When tetragonal ordered Zn0.5Cd0.5Te [P-4m2] (+3.6% biaxial strain in the (001) plane, other dimensions held) is calculated with PBEsol+D3(BJ)+U, the energy relative to the unstrained cell is 23.50 meV/atom and the mean in-plane stress, positive in tension is 3.273 GPa. When monoclinic RuIr4Co3 [P2] (+4.5% shear strain between [001] and [010]) is calculated with DFT-PBE (remark: doubtful), the energy relative to the unstrained cell is 14.76 meV/atom and the shear stress is 7.913 GPa.